DFT results

When B2 nickel monoaluminide in Pm-3m is calculated with DFT (LDA), the average DOS within approximately ±0.2 eV of the Fermi level is 0.396 states/eV per atom and the average vF is 7.262 10⁵ m/s.

When AlGaCd2 in C2/m is calculated with PBEsol+D3, the average DOS within approximately ±0.2 eV of the Fermi level is 0.343 states/eV per atom and the average vF is 12.50 10⁵ m/s.

We ran HISS on NiTaSi in F-43m (-1% isotropic strain within the (001) plane) and found that its average DOS within approximately ±0.2 eV of the Fermi level is 0.444 states/eV per atom, its average vF is 5.702 10⁵ m/s, its strain-induced change in total energy is 2.573 meV per atom and its average in-plane stress (σxx + σyy)/2 (tensile > 0) is -3.113 GPa.

We ran LAK on ZnCu2Ti3 in P4/mmm and found that its average DOS within approximately ±0.2 eV of the Fermi level is 0.574 states/eV per atom, its spin polarization near the Fermi level is -10.26 % and its max. atomic spin moment ms is 0.710 Bohr magnetons.

When B2 GaCo in Pm-3m (applied [001]–[110] shear of +2.25%) is calculated with AM05, the average DOS within approximately ±0.2 eV of the Fermi level is 0.699 states/eV per atom, the average vF is 2.695 10⁵ m/s, the strain-induced change in total energy is 2.386 meV per atom and the shear stress τ is 2.984 GPa.

When NiPdGe2 in Pmc2_1 is calculated with r2SCAN+rVV10, the average DOS within approximately ±0.2 eV of the Fermi level is 0.291 states/eV per atom.

We ran DFT (r2SCAN) on RuWNbTa in P4mm and found that its average DOS within approximately ±0.2 eV of the Fermi level is 0.391 states/eV per atom, its average vF is 4.083 10⁵ m/s, its polarization-averaged intraband plasma energy is 4.129 eV, its ħω_p,ab is 4.240 eV, its ωp ∥ c is 3.899 eV and its product of resistivity and electron mean free path, averaged over directions is 17.17 10⁻¹⁶ Ω m².

We ran revTPSS on anti-CdI2-type Ti2O in P-3m1 and found that its average DOS within approximately ±0.2 eV of the Fermi level is 0.345 states/eV per atom and its average vF is 3.960 10⁵ m/s.